Mo (space group Im-3m), pair of substitutional magnesium (replacing molybdenum) and interstitial nitrogen atoms, 108 atoms in the defect-free supercell by PBEsol on rescaled r2SCAN geometries (remark: not checked against measurements; the interaction reaches far, so further shells and periodic images may matter) => binding energy (of the most stable configuration found, positive if they attract) 0.603 eV
Cu (space group Fm-3m), substitutional Zr-S pair (both on Cu sites), 108 atoms in the defect-free supercell by r2SCAN (remark: this method missed its lab check on indium's pairs in Cu and Ag) => binding energy (of the most stable configuration found, positive if they attract) 0.501 eV